Calculated properties

compound, system, functional, remark, activation barrier for ferroelectric switching [meV per formula unit]
wurtzite-type GaN with neodymium substituted on 4.17% of the cation sites, "zero stress, one Ga₄₆Nd₂N₄₈ SQS supercell, best unconstrained minimum-energy path found for switching 48 f.u.", DFT-r2SCAN, not checked against measurements, 103.7